First-principles data

formula	system	functional	remark	charge state of lowest formation energy for EF at the MoS2 monolayer VBM [e]	equilibrium charge state (EF at the 1L-MoS2 CBM) [e]
V_S + H near the interface of amorphous HfO2 on single-layer MoS2	1.5 Å into the monolayer MoS2 from interface 1	HISS	one site in one model; shallow levels aren't counted; the passivant doesn't stay bonded at the defect; its depth differs with its charge; a broken-symmetry spin state	1	0.00
Mo-on-Al substitution near the interface between an amorphous Al2O3 overlayer and a MoS2 monolayer	2.3 Å into the amorphous Al2O3 from interface 1, at a site bonded to 4 O	HSE06+D3(BJ)	one site in one model; shallow levels aren't counted; includes a wider rearrangement of the stack	3	1